Within PBEsol, Ag2In2GeS6 in Cc (+3.38% shear strain between [010] and [001]) is found to have a mean distance to the nearest neighbour of 2.367 Å, a shortest distance from Ge to its first shell of neighbours of 2.201 Å and a longest distance from Ge to its first shell of neighbours of 2.224 Å. Within PBE, Ca2 Li2 Mg2 O5 in P3̄m1 (with the lattice vectors of Li₂Sr₂Mg₂O₅) is found to have a mean distance to the nearest neighbour of 2.241 Å and a mean distance from the Ca site to its 6 nearest neighbours of 2.425 Å. Fe5Co3Pt2 in P4/mmm (-3% biaxial strain in the (001) plane, other dimensions held) was studied in PBEsol, where its mean distance to the nearest neighbour equals 2.439 Å, its shortest distance from Fe to its first shell of neighbours equals 2.342 Å and its longest distance from Fe to its first shell of neighbours equals 2.930 Å. Fe1 Mn1 Pd1 Pt1 in P4mm (with the lattice vectors of MnFePtNi) was studied in PBEsol, where its mean distance to the nearest neighbour equals 2.545 Å and its mean distance from the Pd site to its 14 nearest neighbours equals 2.738 Å. Within r2SCAN, a freestanding sheet of Mo1 S4 W1 (biaxial in-plane strain ε = -0.5%) is found to have a mean distance to the nearest neighbour of 2.402 Å, a height between the outermost atoms of 3.127 Å, a shortest distance from W to its first shell of neighbours of 2.398 Å and a longest distance from W to its first shell of neighbours of 2.408 Å. Within PBE, As1 Ga1 In1 Sb1 in R3m (with the lattice vectors of InAlAsSb) is found to have a mean distance to the nearest neighbour of 2.639 Å and a mean distance from the Ga site to its 4 nearest neighbours of 2.629 Å. silicon dioxide (SiO₂) in P3₁21 ((0001)-plane biaxial strain: +3.6%, cell clamped out of plane) was studied in LDA, where its mean distance to the nearest neighbour equals 1.615 Å, its shortest distance from Si to its first shell of neighbours equals 1.615 Å and its longest distance from Si to its first shell of neighbours equals 1.618 Å. Within PBE, O4 Ti1 V1 in I4̄m2 ((001)-plane biaxial strain: +3.6%, cell clamped out of plane) is found to have a mean distance to the nearest neighbour of 1.973 Å, a shortest distance from O to its first shell of neighbours of 1.950 Å and a longest distance from O to its first shell of neighbours of 2.007 Å. Fe4 Mn1 Ni3 Pt2 in Pm (uniaxially strained by +1% along [010], zero transverse strain) was studied in PBE, where its mean distance to the nearest neighbour equals 2.528 Å, its shortest distance from Ni to its first shell of neighbours equals 2.517 Å and its longest distance from Ni to its first shell of neighbours equals 2.694 Å. C2 N1 Ta6 in P312 ((0001)-plane biaxial strain: +1.5%, cell clamped out of plane) was studied in PBE, where its mean distance to the nearest neighbour equals 2.198 Å, its shortest distance from Ta to its first shell of neighbours equals 2.196 Å and its longest distance from Ta to its first shell of neighbours equals 2.208 Å. Within LDA, Hg3 Sb1 in Pm3̄m (with the lattice vectors of In₃Sb) is found to have a mean distance to the nearest neighbour of 3.288 Å and a mean distance from the Hg site to its 12 nearest neighbours of 3.288 Å. Within PBE, Al1 Cd1 In1 O4 in Imma (applied [001]–[100] shear of +2.25%) is found to have a mean distance to the nearest neighbour of 2.022 Å, a shortest distance from In to its first shell of neighbours of 2.160 Å and a longest distance from In to its first shell of neighbours of 2.212 Å. Hf2Ti3N5 in R-3m (+2% biaxial strain in the (0001) plane, other dimensions held) was studied in PBE, where its mean distance to the nearest neighbour equals 2.206 Å, its shortest distance from Ti to its first shell of neighbours equals 2.176 Å and its longest distance from Ti to its first shell of neighbours equals 2.214 Å. Within PBEsol, Ga2Al2SbAs3 in Fmm2 (+5.4% shear strain between [001] and [010]) is found to have a mean distance to the nearest neighbour of 2.473 Å, a shortest distance from Al to its first shell of neighbours of 2.455 Å and a longest distance from Al to its first shell of neighbours of 2.625 Å. Within PBE, Ir1 Mn3 in P6₃/mmc (uniaxially strained by -2.25% along [11̄00], zero transverse strain) is found to have a mean distance to the nearest neighbour of 2.437 Å, a shortest distance from Mn to its first shell of neighbours of 2.402 Å and a longest distance from Mn to its first shell of neighbours of 2.746 Å. GeSi3C3Sn in P3m1 (+1.6% uniaxial strain along [11-20], other dimensions held) was studied in PBE, where its mean distance to the nearest neighbour equals 1.972 Å, its shortest distance from Sn to its first shell of neighbours equals 2.141 Å and its longest distance from Sn to its first shell of neighbours equals 2.146 Å.